Computed values

1. reaction Ru(EtCp)(dmpd)* → Ru(dmpd)* + (EtCp)* on Ru(10-15) precovered with 5.9 O per nm², 1.69 nm² cell, dmpd: 2,4-dimethylpentadienyl: RPBE//rev-vdW-DF2 (remark: the barrier may be far too high, as the path may not begin at the reactant's lowest pose; the layer rearranges into a higher form than its reference, and a lower one may exist; the search may have missed a lower arrangement of the layer) energy of the transition state relative to the gas-phase reactant 1.90 eV